ordered ScAs0.5Sb0.5 (space group P4/mmm, No. 123), (110) face, 14.0 Å film by PET-OMat-S (machine-learned potential) => surface energy γ 0.50 J m-2
Pt4AuSn (space group P21/m, No. 11), (001) face, 6.9 Å film by HSE (remark: doubtful: it includes the strain energy of another functional's geometry) => surface energy γ 1.17 J m-2
HfPd2Au6 (space group C2/m, No. 12), (001) face, 12.3 Å film by r²SCAN => surface energy γ 1.13 J m-2
Sr2P2O7 (space group C2/m, No. 12), (110) face, 11.4 Å film by r2SCAN+D3(BJ)-ATM => surface energy γ 0.58 J m-2
La2AgSi2 (space group C2/m, No. 12), (010) face, 6.6 Å film by GGA-PBEsol => surface energy γ 1.31 J m-2
Y3PdIn2Al3 (space group P-62m, No. 189), (10-10) face, 6.2 Å film by r²SCAN => surface energy γ 1.26 J m-2
Mg2NiSi (space group P63/mmc, No. 194), (10-10) face, 3.5 Å film by HSE (remark: doubtful: it includes the strain energy of another functional's geometry) => surface energy γ 1.18 J m-2
Ir5InGa4 (space group P4/mmm), (110) surface, 8.5 Å film by r2SCAN+SOC (remark: doubtful: it includes the strain energy of another functional's geometry) => surface energy γ 1.53 J m-2
Ir8Al (space group I4/mmm, No. 139), (001) face, 7.7 Å film by TM (remark: doubtful: it includes the strain energy of another functional's geometry) => surface energy γ 3.31 J m-2
RbY2TlS4 (space group P-6m2, No. 187), (11-20) face, 6.0 Å film by r2SCAN+SOC (remark: doubtful: it includes the strain energy of another functional's geometry) => surface energy γ 0.73 J m-2
Sr5O4 (space group I4/m), (101) surface, 8.8 Å film by SevenNet-0 (machine-learned potential) => surface energy γ 0.15 J m-2
CaRh2GeP (space group I4mm, No. 107), (100) face, 8.0 Å film by rVV10 (remark: doubtful: it includes the strain energy of another functional's geometry) => surface energy γ 1.37 J m-2
YSc2ZrSb2 (space group I4mm, No. 107), (100) face, 4.2 Å film by GGA-PBEsol => surface energy γ 1.33 J m-2
PtPd (space group P-6m2), (11-20) surface, 4.1 Å film by HSE12 (remark: doubtful: it includes the strain energy of another functional's geometry) => surface energy γ 1.80 J m-2
InSn2 (space group I4/mmm, No. 139), (001) face, 7.4 Å film by GGA-PBEsol => surface energy γ 0.51 J m-2
Y4SeS2 (space group R-3m), (10-11) surface, 16.6 Å film by GGA-PBEsol => surface energy γ 1.21 J m-2
Ba3Pd2Zn4 (space group C2/m, No. 12), (110) face, 8.3 Å film by PET-OMat-S (machine-learned potential) => surface energy γ 0.53 J m-2
Mg2Y3Au3Zn (space group Amm2, No. 38), (010) face, 19.5 Å film by r²SCAN => surface energy γ 1.36 J m-2
BeTlBr3 (space group C2/m), (001) surface, 21.7 Å film by r²SCAN => surface energy γ 0.05 J m-2
Fe7Ni2 (space group P-3m1, No. 164), (0001) face, 21.9 Å film by r2SCAN-L (remark: doubtful: it includes the strain energy of another functional's geometry) => surface energy γ 2.64 J m-2
Zr2NbPd (space group P4/mmm, No. 123), (110) face, 7.1 Å film by r2SCAN+SOC (remark: doubtful: it includes the strain energy of another functional's geometry) => surface energy γ 1.98 J m-2
Al2GeTe (space group I-42d), (110) surface, 10.5 Å film by PBEsol+D3 (remark: doubtful: it includes the strain energy of another functional's geometry) => surface energy γ 0.78 J m-2
BaSnNb2O8 (space group C2/m, No. 12), (100) face, 4.5 Å film by GGA-PBEsol => surface energy γ 1.43 J m-2
Al2VO5 (space group Cmcm), (010) surface, 9.3 Å film by r2SCAN+D3(BJ)-ATM (remark: doubtful: it includes the strain energy of another functional's geometry) => surface energy γ 1.32 J m-2
Sc2Rh4Pt2B (space group I4/mmm, No. 139), (101) face, 18.4 Å film by SevenNet-0 (machine-learned potential) => surface energy γ 1.36 J m-2
Th2Pd2In (space group P4/mbm, No. 127), (100) face, 3.9 Å film by HSE (remark: doubtful: it includes the strain energy of another functional's geometry) => surface energy γ 1.52 J m-2
Ti2Rh3Cu (space group P-3m1, No. 164), (10-10) face, 11.1 Å film by r2SCAN+SOC (remark: doubtful: it includes the strain energy of another functional's geometry) => surface energy γ 2.43 J m-2
MgPtPdAl (space group F-43m), (110) surface, 13.1 Å film by r²SCAN => surface energy γ 1.24 J m-2
KCaBrI2 (space group P21/m, No. 11), (100) face, 17.5 Å film by HISS+SOC (remark: doubtful: it includes the strain energy of another functional's geometry) => surface energy γ 0.15 J m-2
CaMnFeSi2 (space group I-4m2), (100) surface, 7.7 Å film by BLYP (remark: doubtful: it includes the strain energy of another functional's geometry) => surface energy γ 1.35 J m-2
YPdAuIn (space group F-43m), (110) surface, 7.2 Å film by vdW-DF3-opt2 (remark: doubtful: it includes the strain energy of another functional's geometry) => surface energy γ 1.15 J m-2
Co2AlSi (space group Fm-3m, No. 225), (110) face, 7.9 Å film by PET-OMat-S (machine-learned potential) => surface energy γ 1.40 J m-2